{"formula": "ordered Nb₀.₅Ta₀.₅C", "sg": "P4/mmm, No. 123", "xc": "GGA-PBEsol", "remark": "doubtful: it includes the strain energy of another functional's geometry", "ΔH_f [eV per atom]": -0.70}
{"formula": "Ta₂Mo₃", "sg": "Fmmm, No. 69", "xc": "EAM (force field)", "Voigt–Reuss–Hill shear modulus [GPa]": 96.01, "Young's modulus (Voigt–Reuss–Hill average) [GPa]": 253.2}
{"formula": "Mo2CuAl5", "sg": "P4/mmm", "case": "Hg substituting for Al (next to 6 Al, 2 Cu and 4 Mo), 10% Hg", "xc": "r²SCAN", "unit-cell edge length a [Å]": 3.769, "c lattice constant [Å]": 8.370, "⟨d_NN⟩ (dopant site, 12-fold coordination) [Å]": 2.803, "relative change in volume per atom [%]": 2.614}
{"formula": "theta-Al₂O₃ (100) surface", "sg": "C2/m, No. 12", "case": "slab thickness = 11.5 Å", "xc": "r²SCAN+D4", "IP [eV]": 7.27}
{"formula": "AgCd", "sg": "P-6m2", "case": "(11-20) surface, 9.0 Å film", "xc": "PET-MAD-S 1.6 (machine-learned potential)", "surface energy σ [J m⁻²]": 0.84}
{"formula": "Nb", "xc": "GGA-PBE", "remark": "doubtful", "DOS near E_F (about ±0.4 eV) [states/eV per atom]": 1.390}
{"formula": "In3P2As", "sg": "P3m1", "case": "(11-20) surface, 6.4 Å film", "xc": "LDA", "calculated minimum vertical band gap [eV]": 0.842}
{"formula": "Al₂Pd₃ (110) surface", "sg": "I4/mmm, No. 139", "case": "slab thickness = 6.5 Å", "xc": "GGA-PBE", "vacuum work function [eV]": 4.75}